First-principles data

| Formula | Space group | Case | Theory | Remark | Magnetic moment [Bohr magnetons per atom] |
|---|---|---|---|---|---|
| Mn2RuAuSb2 | P-4m2, no. 115 | +1% uniaxial strain parallel to [110] | PBEsol+SOC | - | 1.2 |
| BiMnF6 | R-3 | - | DFT (LDA) | - | 0.5 |
| Mn3Se4 | P63/m, no. 176 | FM spin arrangement | DFT-HSE06 | - | 1.9 |
| KMnVF6 | P312 | - | SCAN | - | 0.8 |
| VTi2NbO8 | Cmm2 | - | DFT-r2SCAN | - | 0.2 |
| VCr2CoRh4 | I4/mmm, no. 139 | pressure: 1.5 GPa | DFT-PBEsol | doubtful: the k-mesh, or the interpolation on it, may be too coarse | 0.2 |
| cubic manganese(III) oxide | - | - | DFT-HSE06 | - | 1.6 |
| Ti2Si2O7 | C2/m | - | r2SCAN+SOC | - | 0.2 |
| Cs2RbMnO4 | Imm2, no. 44 | up-up-down magnetic order | TASK | - | 0.1 |
| MnCdS2 | P-4m2, no. 115 | cell parameters taken from MnCoS2 | vdW-DF-cx | - | 1.0 |
| NbCr2Se5S | Cm, no. 8 | -0.5% uniaxial strain parallel to [010] | DFT-HSE06 | doubtful: the run may have ended in a false, metastable or unconverged electronic or spin state | 0.6 |
| americium(III) chloride | P63/m, no. 176 | - | PBEsol+SOC | - | 1.4 |